- (001)-oriented polar orthorhombic Hf0.5Zr0.5O2 (space group Pca2_1) between short-circuited (110)-oriented rhodium electrodes, film thickness 8 cation planes, chemically ordered alloy, face-centered cubic rhodium strained in-plane to match the film, atomically sharp interfaces, single-domain state, P measured from cubic fluorite: PBEsol with a finer k-mesh on r²SCAN+rVV10 geometries (remark: the same calculation in HSE06 missed its lab check) p-type Schottky barrier with polarisation pointing towards the interface 1.69 eV
- amorphous Ga2O3, O atom (bonded to 3 Ga at 1.89 to 1.90 Å), defect-free, quenched sample 7: HSE06 on r²SCAN geometries (remark: such values missed their lab check; a learned potential made the glass) ¹⁷O quadrupolar coupling constant C_Q 5.95 MHz
- Nb4N3 [I4/mmm], Zr on Nb's site, the lowest of the inequivalent sites: optB86b-vdW on r²SCAN geometries (remark: not checked against measurements) Zr impurity formation energy, referenced to bulk Zr and bulk Nb -1.09 eV
- reaction Ir(EtCp)(chd)* → Ir(cyclo[C(CHCH3)CHCHCHCH])(chd)* + H* on Ir(211) precovered with 7.7 NH per nm², 1.82 nm² cell, chd: 1,3-cyclohexadiene: harmonic transition-state theory on r²SCAN+rVV10//rev-vdW-DF2 (remark: the same calculation in rev-vdW-DF2 missed its lab check on clean surfaces' barriers; an adsorbate's ring lies on the surface, and has nearly left its metal; may be too fast, as any rise to the separated fragments isn't counted) log10 of the rate constant of the forward reaction in s⁻¹ at 200 °C 3.8, log10 of the rate constant of the forward reaction in s⁻¹ at 300 °C 5.4, log10 of the rate constant of the forward reaction in s⁻¹ at 400 °C 6.6
- RP-structured Sr5Ti4O13, (001) film clamped to the lattice of LaNiO3, space group Ccce, the ideal Ruddlesden-Popper cell's axes a ≤ b: PBEsol on r²SCAN+rVV10 geometries (remark: not checked against measurements) mean Born dynamical charge of oxygen in the a direction -3.21 e, average Born effective charge of O along the b axis -3.21 e, avg. O Born effective charge (BEC, cc component) -2.89 e
- 4H-carborundum, vacancy on the C sublattice neighboring a vanadium-for-Si substitution, on the hexagonal C and hexagonal Si sites, magnetic moment 1 μB in the +2 charge state and 2 μB in the +1 state, metastable configuration at charge +2: HISS (remark: such values missed their lab check) emission FWHM at 0 K for electron capture in charge state +2 0.39 eV
- WO3(001) (monoclinic, clean surface), ordered monolayer of the phosphonic acid C6H6F9O3P (R-PO(OH)2 → RPO3H* + H*, R = 1H,1H,2H,2H-perfluorohexyl, H* on a surface anion): rev-vdW-DF2 (remark: this kind of calculation missed its lab check; at one density or more, protons moved, so the layer isn't quite the equation's product) molecular surface concentration (1.84 or 3.69, whichever has the lower energy per molecule) 1.84 molecules/nm²
- the gas-phase ligand exchange CuI + SiH2Cl2 → CuH + SiHCl2I: ωB97X-D3(BJ) ΔS of reaction at 1 bar and 298 K -3.3 J/(mol K), ΔZPE of reaction -9.3 kJ mol⁻¹
- hydroxylated rutile SnO2(110) at terminal and bridging OH coverages of 4.7 and 4.7 per nm², reaction O-ZnEt* + H2O → O-Zn(OH)* + C2H6 (co-reactant's ligand exchange; following O-H* + ZnEt2 → O-ZnEt* + C2H6; the grafted Zn is bonded to one O and one OH of the surface), 1.29 nm² supercell: rev-vdW-DF2//r²SCAN+rVV10 (remark: not checked against measurements; sensitive to the slab's thickness) energy of adsorption before reaction, with negative values for bound states -0.73 eV, best-site reaction energy including product desorption, from separated reactants to separated products (best of the sites found) -0.41 eV
- (-111) surface of monoclinic ZrO2, bare at first, then loaded with 3.0 HCl per nm², reaction HCl(g) → HCl(surface, split or whole), 1.33 nm² supercell: RPBE//r²SCAN+rVV10 (remark: not checked against measurements; a rebuilt layer, which a real surface needn't reach) coverage-averaged reaction energy, 1.5 nm⁻² → this coverage -0.95 eV
- Ga-O bond-breaking step in the wet etch of Ga(OH)2(H2O)-OSi(OH)3 (cluster model of Ga silicate) by aqueous HF with H3O⁺, explicit solvation by 3 extra waters, 1 molar etchant in preassociated form, bond from metal to entering group formed first: r²SCAN-D4/SMD//B3LYP-D4 (remark: this method missed its lab check; includes the metal's uptake of water; the metal may hold too few waters; forms with a further bridge, which can be much lower, were left out) ΔGRC relative to isolated reactants (T = 25 °C) -50.8 kJ mol⁻¹, G_rel of the 1st intermediate (intact bond, new metal-bound group other than H2O, T = 25 °C, referenced to separated reactants) -71.7 kJ mol⁻¹, G(TS2) − G(separated reactants) for H transfer at 25 °C -48.7 kJ mol⁻¹, relative free energy of the bond-intact second intermediate bearing a new non-aqua ligand on the metal (25 °C, sum of isolated reactants set to zero) -51.8 kJ mol⁻¹, Gibbs energy ΔG of the Ga–O bond-breaking transition state TS3 at 25 °C referenced to infinitely separated reactants -26.5 kJ mol⁻¹
- one argon atom introduced into the amorphous Ta4N5 structure, mean across simulation boxes, uncorrected for zero-point motion: RPBE on rescaled r²SCAN geometries (remark: not checked against measurements; a cell of the glass isn't fully settled; the settled glass's own saddles weren't calculated, which makes the barrier unsure; a most stable site has a host atom moved to another place, and a lower one may have been missed; leaves out a cell with no converged saddle; for H in metallic glasses such barriers are mostly above the measured ones; a learned potential made the glass) activation energy for diffusion 4.83 eV